Simulation summary

Q: What does optB88-vdW//rev-vdW-DF2 give for the reaction Ru(acac)2(CO)2* → Ru(acac)2(CO)* + CO* on Ru(0001) precovered with 3.8 NH per nm² (1.59 nm² cell, acac: acetylacetonate) (remark: the same calculation in rev-vdW-DF2 missed its lab check on clean surfaces' barriers)?
A: The activation barrier from the adsorbed reactant is 0.08 eV and the energy of the transition state less that on the clean surface, both relative to the gas is 0.55 eV.

Q: What does HSE06 hybrid DFT give for a C-for-Si substitution adjacent to a C-for-Si substitution in beta-silicon nitride (P63/m, #176) (in its lowest form at each charge) (remark: the pair may not be bound; not checked against measurements)?
A: The transition level above valence band (+1/0) is 1.34 eV, the pressure coefficient of the transition level's height above the valence band (+1/0) is 34 meV/GPa and the pressure coefficient of the transition level's depth below the conduction band (+1/0) is -21 meV/GPa.

Q: What does HSE06 hybrid DFT give for a Co-for-Zr substitution in baddeleyite (zirconia) (charge 0, spin 5/2, about C1 symmetry, nucleus: O with 1 Co at 1.84 Å and 2 Zr at 2.11 to 2.18 Å, 1.84 Å from the atom with the most spin)?
A: The net p spin on the atom (in its PAW sphere) is 0.260 electrons.

Q: What does r2SCAN meta-GGA give for a freestanding (100) thin film (t = 0.8 nm) of CuAl2 (copper dialuminide) (I4/mcm, #140) (8 atomic layers, both faces Al-terminated and cut 1.09 Å above the next Al layer, with 3.5 N atoms/nm² adsorbed in an ordered layer on the top face, 300 K, current along [010]) (remark: not checked against measurements; partly reconstructed from the ideal cut)?
A: The ballistic conductance per width is 5.66 G₀/nm, the ballistic conductance per cross-sectional area is 0.549 ×10¹⁵ S/m², the ratio to the bulk's ballistic conductance per area is 0.591, the ratio to the bulk's conductivity (at the same constant relaxation time) is 0.328 and the ratio to the clean film's ballistic conductance (along the same crystal direction) is 0.727.

Q: What does DD-PBE0 on HSE06 geometries give for As on the Ga site adjacent to a Te-for-As substitution in cubic gallium arsenide (charge 0, spin 1/2, about C3v symmetry, nucleus: As with 4 Ga at 2.44 to 2.45 Å, 5.53 Å from the atom with the most spin, mean of 3 alike) (remark: the isotropic part lacks core polarization)?
A: The isotropic ⁷⁵As hyperfine coupling a is 51.5 MHz and the axial ⁷⁵As hyperfine coupling b (A∥ = a + 2b) is 3.78 MHz.

Q: What does PBEsol on HSE06 geometries give for a Mg-for-Si substitution adjacent to a vanadium-for-Si substitution in 4H-silicon carbide (P63mc, #186) (4H polytype, charge 0, spin 1/2, on the hexagonal site of Si and the quasi-cubic site of Si, about C1 symmetry, nucleus: V with 4 C at 1.82 to 1.94 Å, part of the defect, 4.98 Å from the atom with the most spin) (remark: transition-metal guests' couplings missed their lab check)?
A: The isotropic ⁵¹V hyperfine coupling a is 1.65 MHz and the axial ⁵¹V hyperfine coupling b (A∥ = a + 2b) is -0.71 MHz.

Q: What does r2SCAN meta-GGA give for a Ga atom (bonded to 5 O; to 6 O without the defect; 3.54 Å from the defect) at interstitial H (charge -1; as H on metal; nearest metals Zn at 1.8 Å, In at 1.8 Å, In at 2.7 Å, Zn at 3.3 Å and Zn at 3.3 Å) in amorphous indium gallium zinc oxide with an atomic ratio of In:Ga:Zn = 3:2:1 (remark: not checked against measurements; a learned potential made the glass; usually not the lowest form at this charge; without the cell's charged background, about 0.2 eV higher per unit of positive charge; with the core hole its sign may differ)?
A: The initial-state Ga 1s binding-energy shift (relative to its element's mean in the defect-free film) is -0.01 eV and the initial-state Ga 1s binding-energy shift (relative to the same atom without the defect) is 0.20 eV.

Q: What does DD-r2SCAN + one-dimensional multiphonon theory with HSE06 coupling give for a Sn-for-Ti substitution in anatase titanium dioxide (I41/amd, #141) (net spin 1 μB at charge +1 and 0 μB at charge 0) (remark: the host also self-traps holes; from an extrapolated curve; such values missed their lab check badly, and real capture can be far faster)?
A: The direct multiphonon capture cross-section at 300 K (hole capture at charge 0) is 7.2e-15 cm².

Task: estimate the DFT-LDA result for polar orthorhombic (Pca21) HfO2 with Y on 6.25% of the cation sites and H on 3.12% of the anion sites (stress-free, one quasi-random Hf30Y2O62H2 cell) (remark: not checked against measurements).
Answer: mean optical permittivity 5.13

Q: What does r2SCAN meta-GGA give for Be on Ga's site next to a vacancy of Sb in zinc-blende GaSb (F-43m) (charge 0, Cs symmetry, local vibrational mode: the 3rd highest of 3)?
A: The harmonic wavenumber is 260 cm-1 and the harmonic wavenumber (64-site cell, one k-point) is 264 cm-1.

Task: estimate the r2SCAN ΔSCF on HSE06 geometries result for a Ge atom (bonded to 2 Si at 2.40 to 2.65 Å and 2 Ge at 2.45 to 2.51 Å; 2.1 Å from the defect's centre; 4.6 Å into the Si0.5Ge0.5 from the interface) at a Ge vacancy (charge -2; 3.5 Å into the Si0.5Ge0.5 from the interface) in a stack of Si0.5Ge0.5 grown pseudomorphically on Si(001) (remark: atoms' shifts narrowly missed their lab check; one small model of the interface).
Answer: core-level Ge 2p binding-energy shift (relative to the mean line inside the Si0.5Ge0.5 without the defect) -0.84 eV

Q: What does RPBE//r2SCAN+rVV10 give for the etch step *HfCl + HCl(g) → *HfCl-Cl + H (on 1 O), where Cl is shared with Hf (HCl splitting its H-Cl bond; once the site has reacted with 1 HCl) on clean m-HfO2(001) (1.06 nm² cell) (remark: not checked against measurements; the surface is metastable, as it has a lower form)?
A: The adsorption energy before reaction (negative if bound) is 0.19 eV and the reaction energy (from the separated reactants to the product) is -0.16 eV.

Task: estimate the optB86b-vdW result for a 6-layer stack of BN in Ab Ca Ab Bc Ca Ab stacking (sites lettered from the bottom, anions in capitals) (remark: not checked against measurements).
Answer: lattice constant (fixed at the lone layer's) 2.510 Å, electrostatic potential step (vacuum above minus below) 438.2 mV and out-of-plane 2D polarization (positive upward) 3.88 pC/m

Task: estimate the RPBE//rev-vdW-DF2 result for the reaction CH3CH2CCHCCHCH* → CH3CHCCHCCHCH* + H* on Co/Si-terminated CoSi2(110) (remark: not checked against measurements).
Answer: reaction energy (each species adsorbed separately) 0.18 eV

Q: What does transition-state theory on RPBE give for a lone Ta adatom at a square-microfaceted A step on Ni(111) (remark: the same calculation in r2SCAN+rVV10 missed its lab check on barriers; the adatom is metastable, as it's lower once it enters or rearranges the surface)?
A: The rate per path of hopping on the terrace (25 °C) is 7.6e+10 s⁻¹.

Task: estimate the DD-RSH-CAM result for interstitial Pt in InAl3As4 (P-43m) (an ordered alloy) (remark: a lower state may be missing; this method missed its lab check on levels).
Answer: zero phonon line (electron capture at charge +1) 1.84 eV, relaxation energy (electron capture at charge +1) 0.42 eV, mean phonon energy (electron capture at charge +1) 23 meV, lower bound on the Huang Rhys factor (electron capture at charge +1) 18.5, classical barrier to nonradiative capture (electron capture at charge +1) 1.20 eV and emission peak if radiative (electron capture at charge +1) 1.42 eV

Task: estimate the RPBE//rev-vdW-DF2 result for the balanced reaction PtF6(g) + 3 SiH4(g) ⟶ Pt(s) + 6 H2(g) + 3 SiF2(g) (remark: this method missed its lab check, putting depositions too far uphill).
Answer: electronic reaction energy -11.24 eV, reaction free energy with each gas at 1 bar (200 °C) -14.70 eV, reaction free energy with each gas at 1 bar (300 °C) -15.36 eV and reaction free energy with each gas at 1 bar (400 °C) -16.03 eV

Q: What does r2SCAN meta-GGA give for S at the Ru(0001)/N-terminated WC-type TaN(0001) coincidence interface (substituting on the most compressed Ru site, one solute atom per 1.01 nm², matched at 16:13 surface cells, rotated by 13.9°, TaN strained by 2.2% and 2.2%) (remark: not checked against measurements; an idealized interface, with no sites tried inside the TaN)?
A: The segregation energy from a substitutional site in bulk Ru (negative if bound) is -1.64 eV.

Q: What does PBEsol + Kubo-Greenwood give for random substitution of scandium by zirconium in Al3Sc (scandium trialuminide) (Pm-3m, #221) (12.0 per 100 lattice sites, or 48% of the Sc sites, atoms at rest, averaged over directions) (remark: the extrapolation to zero broadening is over 20% unsure)?
A: The residual resistivity is 10.1 μΩ cm and the residual resistivity per defect concentration is 0.84 μΩ cm per % of sites.

Task: estimate the PBEsol on HSE06 geometries result for a Fe-for-Ga substitution adjacent to a Ge-for-Ga substitution in beta-gallium oxide (charge +1, spin 5/2, on the Ga site with 4 O at a mean 1.84 Å and the Ga site with 6 O at a mean 2.00 Å, about C1 symmetry, nucleus: O with 3 Ga at 1.87 to 2.09 Å and 1 Fe at 2.05 Å, 2.05 Å from the atom with the most spin).
Answer: isotropic ¹⁷O hyperfine coupling a -9.94 MHz, axial ¹⁷O hyperfine coupling b (A∥ = a + 2b) -2.92 MHz, quadrupole coupling eQVzz/h of ¹⁷O -2.57 MHz and net spin on the atom (in its Voronoi cell) 0.106 electrons

Task: estimate the r2SCAN meta-GGA result for interstitial N in Ti5Si3 (P63/mcm) (most stable site, N next to 6 Ti).
Answer: Bader charge of N -1.78 e and Bader volume of N 11.8 Å³

Q: What does RPBE on rescaled PBEsol geometries give for the solute Bi on the (100) surface of Cu (Fm-3m) (unreconstructed, with the step along [011], on the vicinal (9 -1 1) surface with terraces 11.4 Å wide, one Bi per 7.6 Å of step, relative to Bi in place of a top-layer Cu atom in the terrace's middle) (remark: not checked against measurements; the guest largely left this site as it relaxed)?
A: The site energy (in place of a top-layer Cu atom at the step's foot) is 0.66 eV.

Task: estimate the r2SCAN meta-GGA result for a Ca-for-Al substitution adjacent to a Si-for-Al substitution in corundum (alumina) (charge -2, C1 symmetry, local vibrational mode: the only one, mainly a stretch of O-Si).
Answer: share of the mode's kinetic energy (on an O 1.66 Å from the defect's Si) 0.51, share of the mode's kinetic energy (on the defect's Si) 0.18 and share of the mode's kinetic energy (on a nearby O) 0.09

Task: estimate the r2SCAN meta-GGA result for Co diffusion via vacancies in ScAl (Pm-3m, #221) (on Sc's site, paired with a vacancy of Sc) (remark: not checked against measurements; the whole cell distorts, so it may depend on the cell's size; may not be converged with the cell's size).
Answer: solute-vacancy binding energy (positive if they attract) 0.11 eV

Q: What does r2SCAN+rVV10 give for the ligand transfer F* + AlCl(CH3)2 → CH3* + AlFCl(CH3), which hands CH3 to a top In atom (originally bonded to 3 O and 3 F; already with 1 CH3 in place of as many F) on fluorinated bixbyite In2O3(111) with 3.4 F/nm² (1.78 nm² cell) (remark: not checked against measurements; the reagent may bind far more strongly at the surface's O)?
A: The adsorption energy before reaction (negative if bound) is -2.37 eV.

Task: estimate the r2SCAN meta-GGA result for the 12 O atoms (those within 4 Å of the defect) at interstitial H (charge -1; as H on metal; nearest metals In at 1.8 Å, Ga at 2.1 Å, In at 2.7 Å, In at 2.9 Å and In at 3.3 Å) in indium gallium oxide (amorphous, 3 In per 1 Ga) (remark: not checked against measurements; a learned potential made the glass; usually not the lowest form at this charge; without the cell's charged background, about 0.2 eV higher per unit of positive charge).
Answer: mean initial-state O 1s binding-energy shift (relative to the same atoms without the defect) -0.14 eV

Q: What does r2SCAN meta-GGA give for an In atom (bonded to 5 O; 2.44 Å from the defect) at an O vacancy (charge 0; the missing O was bonded to 4 In; nearest metals In at 1.9 Å, In at 1.9 Å, In at 2.3 Å, In at 2.4 Å and In at 3.8 Å) in amorphous In-Zn oxide (In:Zn = 5:1) (remark: such values missed their lab check, which had only other elements; a learned potential made the glass; it may ionize in a larger cell; the sign means little, as η is near 1)?
A: The quadrupole coupling C_Q of ¹¹⁵In is 325 MHz and the field-gradient asymmetry η is 0.93.

Q: What does rev-vdW-DF2 give for the band of the symmetric C-H stretch of CH3 bonded to N (one mode per cell) at the reacting site after the step SiMe3(NMe2) → SiMe3* + NMe2* on Mo(110), with half a layer of O in threefold hollows (2×1) (1.1 nm² cell) (remark: such values missed their lab check in r2SCAN+rVV10; the product may have lower forms)?
A: The harmonic wavenumber is 2897 cm-1.

Q: What does HISS give for O vacancy with added H near the amorphous HfO2/amorphous Al2O3 interface (0.9 Å into the amorphous Al2O3 from interface 1) (remark: one site in one model; shallow levels aren't counted; the passivant doesn't stay bonded at the defect; a nearby site is lower; a lower state of another sort isn't counted; includes a wider rearrangement of the stack; its depth differs with its charge)?
A: The stable charge with the Fermi level at the VBM of amorphous HfO2 is 3 e and the stable charge with the Fermi level at the CBM of amorphous HfO2 is -1 e.

Q: What does HSE06 hybrid DFT give for HfO2:(Sc,P) in the polar Pca2₁ phase, on 6.25% and 6.25% of cation sites respectively (stress-free, one quasi-random Hf28Sc2P2O64 cell, single domain, axis 1 the long one and 3 along the polarization as counted from fluorite) (remark: not checked against measurements)?
A: The elastic constant C11 is 230 GPa, the elastic constant C22 is 350 GPa, the elastic constant C33 is 346 GPa, the elastic constant C23 is 123 GPa, the elastic constant C13 is 58 GPa and the elastic constant C12 is 96 GPa.

Q: What does HSE06 hybrid DFT give for a C vacancy near the SiO2/4H-SiC interface on the polar faces (model 3) (3.2 Å into the 4H-SiC from interface 2, the C face, (000-1), of 4H-SiC against SiO2, at a site bonded to 4 Si) (remark: one site in one model; includes a wider rearrangement of the stack; the carrier is trapped on other atoms nearby; involves a charge that breaks a bond of the interface's own; this method missed its lab check)?
A: The effective correlation energy U (charge -1) is -0.46 eV.

Q: What does rev-vdW-DF2 give for the reaction AlI* → Al* + I* on Al-terminated D023-ZrAl3(110) (remark: this method missed its lab check)?
A: The activation barrier from the adsorbed reactant is 0.19 eV and the energy of the transition state relative to the gas-phase reactant is -1.84 eV.